Simulation summary

At the PET-MAD-S 1.6 (machine-learned potential) level, Hg4ZnS2Te3 (space group No. 160) shows a polycrystalline shear modulus in the Voigt-Reuss-Hill approximation of 14.68 GPa, a modulus of elasticity (Hill average) of 39.61 GPa, a C11 of 67.27 GPa, a C12 of 31.85 GPa, a C13 of 29.80 GPa and a C33 of 77.73 GPa.

According to PBEsol, KBSiS4 (space group No. 82) has a polycrystalline shear modulus in the Voigt-Reuss-Hill approximation of 11.11 GPa, a modulus of elasticity (Hill average) of 30.62 GPa, a C11 of 81.30 GPa, a C12 of 28.90 GPa and a C13 of 29.52 GPa.

At the PBEsol level, ZnTa2N4 (space group Fd-3m) shows a polycrystalline shear modulus in the Voigt-Reuss-Hill approximation of 121.3 GPa, a modulus of elasticity (Hill average) of 307.6 GPa, a C11 of 344.3 GPa, a C12 of 159.4 GPa and a C44 of 145.5 GPa.

According to PET-OMat-S (machine-learned potential), ZrAg5 (space group No. 123) has a polycrystalline shear modulus in the Voigt-Reuss-Hill approximation of 25.12 GPa, a modulus of elasticity (Hill average) of 68.76 GPa, a C11 of 109.6 GPa, a C12 of 74.26 GPa, a C13 of 78.54 GPa and a C33 of 104.0 GPa.

According to SevenNet-0 (machine-learned potential), Y5Ga (space group No. 123) has a polycrystalline shear modulus in the Voigt-Reuss-Hill approximation of 6.38 GPa, a modulus of elasticity (Hill average) of 18.28 GPa, a C11 of 55.28 GPa, a C12 of 46.96 GPa, a C13 of 38.52 GPa and a C33 of 47.22 GPa.

According to PBEsol, In2Al2P3Sb (space group Pmm2) has a polycrystalline shear modulus in the Voigt-Reuss-Hill approximation of 33.01 GPa, a modulus of elasticity (Hill average) of 85.17 GPa, a Poisson's ratio (Hill) of 0.290, a Vickers hardness HV from an empirical formula of 4.985 GPa and a speed of sound (longitudinal, polycrystalline) of 5.172 km/s.

According to PET-MAD-S 1.6+D3(BJ) (machine-learned potential), KAgCdSeS (space group No. 2) has a polycrystalline shear modulus in the Voigt-Reuss-Hill approximation of 8.30 GPa, a modulus of elasticity (Hill average) of 22.09 GPa, a highest Gamma-point phonon wavenumber of the calculated cell of 336.4 cm-1, a Poisson's ratio (Hill) of 0.331, a speed of sound (longitudinal, polycrystalline) of 2.668 km/s and a speed of sound (shear waves, polycrystal) of 1.342 km/s.

At the SevenNet-l3i5 (machine-learned potential) level, Li2SrPbP2 (space group No. 164) shows a polycrystalline shear modulus in the Voigt-Reuss-Hill approximation of 27.95 GPa, a modulus of elasticity (Hill average) of 69.95 GPa, a C11 of 89.42 GPa, a C12 of 25.36 GPa, a C13 of 31.77 GPa and a C33 of 66.97 GPa.